Computed values

## CdSn2ZnO4 [Pm, no. 6]
HSE06+D3(BJ) results
calculated widest gap near the Fermi level: 1.304 eV
calculated gap between filled and empty levels: 1.304 eV